Computed values

MoO<sub>2</sub> on Mo(110) with 16.9 preadsorbed Si atoms per nm², surface cell area 1.12 nm² / r²SCAN+rVV10//rev-vdW-DF2 (remark: the same calculation in rev-vdW-DF2 missed its lab check on clean surfaces; an adsorbed state may be short-lived) / change in adsorbate binding energy from the clean surface (positive = weakened, negative = strengthened) 1.65 eV
Ru(PF3) adsorbed on Ru(0001) precovered with 5.9 P per nm², 1.02 nm² cell / optB88-vdW//rev-vdW-DF2 (remark: the same calculation in rev-vdW-DF2 missed its lab check on clean surfaces; the surface itself rearranges; a bond is so stretched that an adsorbate may be little more than its pieces; a ligand is bound by another atom than usual) / change in adsorbate binding energy from the clean surface (positive = weakened, negative = strengthened) -0.75 eV
N<sub>2</sub> on Rh(111) with 7.0 preadsorbed Cl atoms per nm², surface cell area 1.01 nm² / RPBE//rev-vdW-DF2 (remark: the same calculation in rev-vdW-DF2 missed its lab check on clean surfaces; it binds differently on the clean surface) / change in adsorbate binding energy from the clean surface (positive = weakened, negative = strengthened) 0.25 eV